| Compound | Symmetry | System | Functional | Result |
|---|---|---|---|---|
| LaPtGe₂ | P2₁/m, monoclinic | tin at the germanium position (Sn_Ge) (3-fold site), substituted fraction x = 1/16 | DFT (r2SCAN) | density of states within about 0.4 eV of the Fermi energy 0.372 states/eV per atom |
| Mg₄Rh₃Ni | R3̄m, rhombohedral | - | HISS | density of states within about 0.4 eV of the Fermi energy 0.340 states/eV per atom |
| Rh4CuAl3 | Pmmm | Pt substituting for Rh (next to 8 Al and 6 Rh), 1 in 16 | BEEF-vdW | density of states within about 0.4 eV of the Fermi energy 0.379 states/eV per atom |
| MgLa₂Zn₃Ga₄ | C222, orthorhombic | tin at the gallium position (Sn_Ga) (site 2 of 3), substituted fraction x = 1/12 | DFT (r2SCAN) | density of states within about 0.4 eV of the Fermi energy 0.304 states/eV per atom |
| La4Si3 | I-43d | - | DFT (LDA) | density of states within about 0.4 eV of the Fermi energy 0.641 states/eV per atom |
| Hf₃ZrSi₈ | Cm, monoclinic | - | DFT (r2SCAN) | density of states within about 0.4 eV of the Fermi energy 0.268 states/eV per atom; modulus of rigidity (Hill average) 99.20 GPa; E_Hill 238.3 GPa; mixing energy relative to HfSi₂ and ZrSi₂ in the Cmcm structure -0.011 meV/atom; VRH Poisson's ratio 0.201; longitudinal sound speed in the polycrystalline material 6.063 km/s |
| CaCu₆Si₂ | P4/mmm, tetragonal | neutral calcium-on-silicon antisite (Ca_Si), calculated in a cell of 36 atoms | DFT (PBEsol) | density of states within about 0.4 eV of the Fermi energy 0.343 states/eV per atom |
| MoNi₂Si₂ | P4/mbm, tetragonal | neutral nickel-on-molybdenum antisite (Ni_Mo), calculated in a cell of 30 atoms | hybrid DFT (HSE06) | density of states within about 0.4 eV of the Fermi energy 0.158 states/eV per atom |
| BaLa₃S₄ | Cmmm, orthorhombic | - | DFT (r2SCAN) | density of states within about 0.4 eV of the Fermi energy 0.453 states/eV per atom |
| W₄AlSe₈ | F4̄3m, cubic | - | DFT (r2SCAN) | density of states within about 0.4 eV of the Fermi energy 0.564 states/eV per atom |
| Re₄Al₁₁ | P1̄, triclinic | - | TM | density of states within about 0.4 eV of the Fermi energy 0.220 states/eV per atom |
| CuAl₇ | P4/mmm, tetragonal | neutral aluminum-site vacancy (V_Al) (site 1 of 4), calculated in a cell of 32 atoms | hybrid DFT (HSE06) | density of states within about 0.4 eV of the Fermi energy 0.331 states/eV per atom |
| Ca2Pt4Zn3Sn | P-4m2 | - | HISS | density of states within about 0.4 eV of the Fermi energy 0.275 states/eV per atom |
| Ni3Sn-type Ni₃In | - | silicon at the indium position (Si_In), substituted fraction x = 1/6 | HSE12 | density of states within about 0.4 eV of the Fermi energy 0.231 states/eV per atom; electron spin polarization in an energy window around EF -8.12 %; largest atomic spin magnetic moment 0.832 μB |
| YSc₂Zn | P4mm, tetragonal | neutral scandium-site vacancy (V_Sc) (13-fold site), calculated in a cell of 32 atoms | hybrid DFT (HSE06) | density of states within about 0.4 eV of the Fermi energy 0.978 states/eV per atom |
| Zr₂B | R3m, rhombohedral | neutral zirconium-site vacancy (V_Zr) (site 1 of 4), calculated in a cell of 24 atoms | DFT (PBEsol) | density of states within about 0.4 eV of the Fermi energy 0.797 states/eV per atom |